DFT results

Se1 Si2 Te1 Ti2 (P4mm) by PET-MAD-S 1.6 (machine-learned potential) (remark: doubtful: it relaxed to a cell whose proportions differ from the given one's by over 8%) -> Voigt–Reuss–Hill shear modulus 40.76 GPa, aggregate Young's modulus Y (VRH) 95.79 GPa, C11 197.6 GPa, C12 65.00 GPa, C13 21.94 GPa, C33 27.36 GPa